Compound	Symmetry	Case	Theory	Remark	Result
AlH(CH3)2(a) → Al(CH3)2(a) + H(a) on Al-terminated RuAl(100) predosed to a coverage of 22.3 Ru atoms/nm²	-	supercell area of 1.07 nm²	rev-vdW-DF2	the layer has a lower arrangement that the search missed; the program warned about an electronic state; the layer is metastable	length of the breaking Al-H bond in the transition state 2.77 Å; magnitude of the imaginary vibrational wavenumber at the saddle point, slab kept rigid 301 1/cm; q_Bader(ads) at the TS 0.66 e; ZPE correction to the forward barrier -0.03 eV
indium gallium oxide (amorphous, 1 In per 2 Ga)	-	O atom (bonded to 1 In and 2 Ga at 1.97 to 2.11 Å), non-defective cell, melt-quench realization 3	LAK on r2SCAN geometries	such values missed their lab check; a learned potential made the glass	¹⁷O quadrupolar coupling constant C_Q 3.58 MHz
alpha-Al2O3	R-3c	C on Al's site next to Y on Al's site, charge +2, spin 1/2, about C1 symmetry, nucleus: O with 3 Al at 1.82 to 2.01 Å, with the most spin	PBEsol on HSE06 geometries	-	isotropic part of the ¹⁷O hyperfine tensor -20.9 MHz; anisotropic part b of the ¹⁷O hyperfine interaction (A∥ = a_iso + 2b) -76.1 MHz; ¹⁷O quadrupole coupling constant -6.98 MHz; spin density integrated over the atom's Voronoi cell 0.483 electrons
indium gallium oxide (amorphous, 2 In per 1 Ga)	-	O atom (bonded to 4 In; 3.16 Å from the defect) at interstitial H (charge -1; as H on metal; nearest metals In at 2.0 Å, In at 2.0 Å, Ga at 3.0 Å, Ga at 3.2 Å and In at 3.5 Å)	r2SCAN	not checked against measurements; a learned potential made the glass; usually not the lowest form at this charge; includes a lasting rearrangement of the glass; without the cell's charged background, about 0.2 eV higher per unit of positive charge; with the core hole its sign may differ	O 1s binding energy shift without final-state effects, relative to the O average in the defect-free film -0.42 eV; initial-state O 1s core-level binding energy shift relative to the same atom in the defect-free structure 0.02 eV
wurtzite GaN	-	B on the Ga site adjacent to S on the N site, charge +1, atom: B with 3 N at 1.59 to 1.60 Å and 1 S at 2.08 Å, part of the defect	HSE06 ΔSCF on r2SCAN geometries	such values missed their lab check, which had only other elements	B 1s core-level binding energy shift relative to substitutional B on the Ga site in charge state 0 0.53 eV
α-cristobalite SiO2(101) slab with 4.9 single Si–OH groups per square nanometer of surface	-	reaction O-AlMeCl* + N2O → O-AlCl(OMe)* + N2 (oxidant's insertion; following O-H* + AlMe2Cl → O-AlMeCl* + CH4; the grafted Al is bonded to one O and one OH of the surface), cell area 1.63 nm²	r2SCAN+rVV10	-	position of the slab's highest filled level on the vacuum scale prior to the reaction step -7.32 eV; lowest unoccupied energy level of the starting slab with respect to vacuum -1.82 eV; Δμ_⊥ per cell (TS minus unreacted surface, positive toward vacuum) 0.14 e Å; Hirshfeld net atomic charge of the reacting aluminum in the activated complex 0.42 e
aqueous cleavage of the Si-O bond of Si(OH)3-OPO(OH)2 (a cluster model of phosphosilicate glass) by HF with H3PO4	-	extra explicit H2O: 3, etchant: 1 mol/L, preassociated, mechanism: associative, path: alternative to lowest found	ωB97M-V/SMD//B3LYP-D4	this method missed its lab check	ΔG‡ at 25 °C (maximum rise in G from the reactants or any prior minimum) 47.8 kJ/mol
the reaction CH3CH2I* → CH2CH2I* + H* on Ru(0001) precovered with 1.3 PhEt per nm²	-	1.59 nm² cell, PhEt: ethylbenzene	rev-vdW-DF2	a reactant or product has no intact minimum; further bonds break past the saddle	length of the breaking C-H bond in the transition state 1.18 Å; magnitude of the imaginary vibrational wavenumber at the saddle point, slab kept rigid 57 1/cm; q_Bader(ads) at the TS -0.12 e; ZPE correction to the forward barrier -0.10 eV
hydroxylated m-ZrO2(-111) slab with 4.5 bridge-bonded OH per nm² of surface	-	S atom (bonded to 2 H, and to Zr of the surface; donating an H bond to O) of intact adsorbed H2S, surface concentration Γ = 0.75 nm⁻²	HSE06 ΔSCF on r2SCAN+rVV10 geometries	its lab check passed, but had no case like this; at best metastable, as a reacted form is lower	S 2p3/2 core ionization energy (relative to the vacuum level of the surface with no adsorbate, calibrated using one experimental peak) 168.76 eV
single Ni adatom at a close-packed step on vicinal Au(100)	-	-	transition-state theory on RPBE with r2SCAN+rVV10's prefactor	the same calculation in r2SCAN+rVV10 missed its lab check on barriers	hop frequency per pathway for crossing the descending step at 25 °C 2.4e-05 s⁻¹; hop frequency per pathway for crossing the descending step at 100 °C 0.072 s⁻¹; hop frequency per pathway for crossing the descending step at 250 °C 660 s⁻¹; hop frequency per pathway for crossing the descending step at 400 °C 100000 s⁻¹
amorphous SiO2 on amorphous InGaZnO4 (model 2)	-	Si atom (bonded to 3 O at 1.63 to 1.64 Å and 1 N at 1.70 Å; bonded to the added N; 5.7 Å into the amorphous SiO2 from the other interface) at an O vacancy with added NH (charge 0; 6.3 Å into the amorphous SiO2 from the interface) in a stack	r2SCAN ΔSCF on HSE06 geometries	atoms' shifts narrowly missed their lab check; one small model of the interface; the frozen core made Si's shifts 12% too large in test molecules	ΔE_B(Si 2p) referenced to the average line position inside the a-SiO2 layer without the defect -0.15 eV
Lu-doped antipolar orthorhombic Pbca ZrO2 with 6.25% Lu on the cation sites and 1.56% charge-compensating O vacancies on the O sites	-	on a (111) polar-phase template at 0% epitaxial strain, in its own energetically favored orientation, one Zr30Lu2O63 quasirandom configuration	LDA	not checked against measurements	pseudocubic short-axis length 5.002 Å; intermediate pseudocubic lattice constant 5.059 Å; longest cell edge in the pseudocubic setting 5.212 Å
M-phase (P21/c) Hf0.5Zr0.5O2 (100) film with 6 layers of metal ions and vacuum on both sides	-	alternating Hf/Zr layers, 1 substitution(s) of 2 F for one O per 27 Å² cell on each side	one-shot HSE06 on r2SCAN+rVV10 orbitals and geometries	not checked against measurements; the k-mesh can miss a band edge	ionization energy averaged over both surfaces 9.79 eV; electron affinity averaged over both surfaces 4.19 eV
amorphous In-Ga oxide (In:Ga = 1:1)	-	Ga atom (bonded to 4 O; 3.39 Å from the defect) at an O vacancy (charge +2; the missing O was bonded to 3 In and 1 Ga; nearest metals In at 2.1 Å, Ga at 2.2 Å, In at 2.3 Å, In at 2.6 Å and Ga at 3.4 Å)	HSE06 on r2SCAN geometries	such values missed their lab check; a learned potential made the glass; the sign means little, as η is near 1	C_Q (e²qQ/h) of ⁷¹Ga 21.2 MHz
Al–N bond cleavage in Al(OH)2(H2O)-NHAl(OH)2(H2O) (AlN cluster model) by HF2⁻ and NH4⁺ in aqueous solution	-	explicit solvation by 3 extra waters, 1 molar etchant in preassociated form, bond from metal to entering group formed first	PBE0-D3(BJ)/SMD//B3LYP-D4	this method missed its lab check; includes the metal's uptake of water; the metal may hold too few waters; forms with a further bridge, which can be much lower, were left out	Gibbs free energy change from the separated reactants to the product complex at 25 °C -113.7 kJ/mol
three-step thermal ALD process for MoSi2 with a MoO2Br2 dose, a Si2Cl6 dose and a H2 dose, in that order, on Mo/Si-terminated tetragonal MoSi2(110)	-	doses: 10 Pa for 2 s then 100 Pa for 10 s then 100 Pa for 10 s, with 5 s purges	a mean-field microkinetic model on rev-vdW-DF2 (worse than guessing on published processes)	this model missed its lab check; some by-products' volatility is assumed; no growth of MoSi2, with solid SiO2 favoured; that may be false, as this functional puts deposition too far uphill	net growth per cycle (GPC) of Mo at 100 °C 0.00 atoms/nm²; net growth per cycle (GPC) of Si at 100 °C 0.00 atoms/nm²; net growth per cycle (GPC) of Mo at 200 °C 0.021 atoms/nm²; net growth per cycle (GPC) of Si at 200 °C 0.042 atoms/nm²
cubic Y2O3	Ia-3, no. 206	vanadium on the Y site, 6-coordinate Y site, mean Y–O bond length 2.28 Å, spin-only moments 0 μB (charge +2) and 1 μB (charge +1)	r2SCAN	the host also self-traps holes; such energies were too low in their lab check	vertical transition energy for radiative hole capture, initial charge state +1 0.55 eV; vertical photoionisation energy for hole release from charge state +2 2.83 eV
gas-phase ion-pair formation e⁻ + BCl2(OtBu) → BCl(OtBu)⁺ + Cl⁻ + e⁻	-	-	CCSD(T)//ωB97X-D3(BJ)	not checked against measurements	thermodynamic energy threshold E_thr at 0 K 7.62 eV
Mg substituting for Al in a stack of amorphous Al2O3 sandwiched between Mo(110) electrodes, with 6.2 nm⁻² of excess O	-	N = 8.9×10¹³ cm⁻², a-Al2O3 site coordinated to 4 O, 9.4 Å from the electrode's outermost plane at interface 2	LAK	one site in one model; a lone defect's would differ; not checked against measurements	formation energy at the electrode's Fermi level (against hcp Mg and fcc Al) 1.02 eV
Nb4N3	I4/mmm, no. 139	Cl diffusing interstitially, Cl kicks out N and occupies its site en route, parallel to [001], the direction of fastest transport, in 1 bar HCl + 1 bar H2, dilute-solution approximation, ignoring compound precipitation	r2SCAN + harmonic transition-state theory	not checked against measurements; the small cell strains the saddle, raising its energy; a lower path may have been missed	log₁₀ of the permeability Φ (atoms m⁻¹ s⁻¹) at 100 °C -85.4; log₁₀ of the permeability Φ (atoms m⁻¹ s⁻¹) at 400 °C -39.6; log₁₀ of the permeability Φ (atoms m⁻¹ s⁻¹) at 800 °C -18.3
amorphous InGaZnO4 with 6.9 OH per nm²	-	Cl atom (in AlCl; bonded to Al; accepting an H bond from O) of the adsorbed product of the step O-H* + O-AlMeCl* → (O)2AlCl* + CH4 (earlier: AlMe2Cl monomer binds at O-H and loses Me as CH4), coverage 0.86 per nm²	r2SCAN+rVV10	one small patch, and a learned potential made the glass; the surface is metastable, as it has a lower form; the product may have lower forms	chlorine–aluminum bond length 2.16 Å; r(H···A) as hydrogen-bond acceptor from O–H 2.32 Å; z − z(top heavy atom of the adsorbate-free surface) 0.9 Å
baddeleyite-type HfO2	-	Sn on the Hf site adjacent to an O vacancy defect, charge -2, on the O site with 3 Hf at 2.04 to 2.14 Å, atom: Sn with 4 O at 2.16 to 2.60 Å, part of the defect	HSE06 ΔSCF on r2SCAN geometries	such values missed their lab check, which had only other elements	Sn 3d core-level binding energy shift relative to substitutional Sn on the Hf site in charge state 0 -3.14 eV
Mo(110)-(2×1)-O with O in threefold hollows at half-monolayer coverage	-	band of the bend of NH bonded to two Mo and N (the lower in wavenumber of 2 such; one mode per cell) at the reacting site after the step N2H4 → NHNH2* + H* (N2H4 dissociates at a bond to H), 1.1 nm² surface cell	PBEsol	such values missed their lab check in r2SCAN+rVV10; the product may have lower forms	harmonic normal-mode frequency 726 1/cm
hafnon (HfSiO4)	-	Ti interstitial, using elemental reference phases for the atomic chemical potentials	r2SCAN with HSE06 band edges	a lower state may be missing; not checked against measurements	formation energy for E_F in the middle of the band gap 2.19 eV; ground-state defect charge for E_F − E_V = E_g/2 2 e
attack by H2O2, with retention of its O–O bond, that ruptures the Hf–O bond of a Hf(OH)F2-OHf(OH)3 cluster representing HfO2 in aqueous medium	-	extra explicit waters: 3, etchant: 1 M, path: new group binds to the metal first	PBE0-D3(BJ)/SMD//B3LYP-D4	this method missed its lab check; includes the metal's uptake of water; the metal may hold too few waters; forms with a further bridge, which can be much lower, were left out	ΔG of the reactant complex vs. separated reactants (25 °C) -76.4 kJ/mol; Gibbs energy of activation Δ‡G for TS1 measured from the isolated reactants (formation of the Hf-O bond, 25 °C) -53.9 kJ/mol; Gibbs energy change at 25 °C from the separated reactants to the first intermediate (bond uncleaved, metal bearing a new group other than water) -86.3 kJ/mol; relative Gibbs energy ΔG of INT2 (bond uncleaved, incoming non-water group bound to the metal, 25 °C, separated reactants as zero) -106.5 kJ/mol; Gibbs free energy change from the isolated reactants to transition state 3 (hafnium–oxygen bond scission) at 25 °C -47.4 kJ/mol; Gibbs free energy change from the separated reactants to the product complex at 25 °C -75.7 kJ/mol
gaseous Si(NSi2H6)	-	name: (disilylamido)silicon	G0W0@ωB97X-D3(BJ)//ωB97X-D3(BJ)	not checked against measurements	binding energy of the occupied level numbered 1 from the HOMO, degenerate sets counted once 7.0 eV; binding energy of the occupied level numbered 2 from the HOMO, degenerate sets counted once 10.4 eV; binding energy of the occupied level numbered 3 from the HOMO, degenerate sets counted once 10.8 eV; binding energy of the occupied level numbered 4 from the HOMO, degenerate sets counted once 11.1 eV; binding energy of the occupied level numbered 5 from the HOMO, degenerate sets counted once 12.4 eV; binding energy of the occupied level numbered 6 from the HOMO, degenerate sets counted once 12.9 eV
reaction Co(iPr-dad)2(g) + 2/3 Si3H8(g) → CoSi2(s) + 2 iPr-dad(g) + 8/3 H2(g)	-	iPr-dad: 1,4-diisopropyl-1,4-diazabutadiene	rev-vdW-DF2	this method missed its lab check, putting depositions too far uphill	electronic energy change of the reaction, ΔE -1.34 eV; free energy of reaction, ΔG_r, at 200 °C and a partial pressure of 1 bar for each gas -3.32 eV; free energy of reaction, ΔG_r, at 300 °C and a partial pressure of 1 bar for each gas -3.69 eV; free energy of reaction, ΔG_r, at 400 °C and a partial pressure of 1 bar for each gas -4.06 eV
C	Fd-3m, no. 227	O–vacancy pair, net magnetization 2 μB (q = 0), 3 μB (q = -1)	r2SCAN	the spin is unsure	configuration coordinate displacement ΔQ for the 0/-1 transition 1.55 amu^½ Å; largest atom displacement on changing charge state, 0/-1 0.29 Å
Cu(111) with no preadsorbed species	-	band of the Ru-O stretch of O bonded to Ru (one mode per cell) at the reacting site after the step RuO4 → RuO3* + O*, 0.9 nm² surface cell	rev-vdW-DF2	the product may have lower forms	average interatomic distance in the bonds that stretch 1.675 Å
VN	P-6m2	Sc migration by the vacancy mechanism, on V's site, paired with a vacancy of V	optB86b-vdW on r2SCAN geometries	not checked against measurements; a structure wasn't relaxed in its final electronic state; activation energies built on it missed their lab check	in-plane migration barrier, (001) plane 2.61 eV; upper bound on the migration barrier for three-dimensional diffusion 2.84 eV; peak energy of the highest impurity–vacancy exchange step, measured from the most strongly bound impurity–vacancy pair 1.33 eV
zinc-blende GaAs	-	Mg on the Ga site adjacent to an As vacancy defect, charge +1, spin 1/2, about C3v symmetry, nucleus: Ga with 4 As at 2.45 to 2.46 Å, 7.8 Å from the atom with the most spin, mean of 6 alike	DD-PBE0 on HSE06 geometries	this charge is never the stable one; not fully relaxed	spin density integrated over the atom's Voronoi cell 0.002 electrons
second transition state in the aqueous cleavage of the Si-C bond of SiF3-CF3 (a cluster model of a low-k film, as made or after a plasma) by HF	-	3 further explicit waters, etchant at 1 mol/L, associative path; at this point: Si-O forms, Si-C breaks and H transfer	B3LYP-D4/C-PCM	-	Si–C distance to the leaving group 2.765 Å; magnitude of the imaginary frequency ν‡ 184 1/cm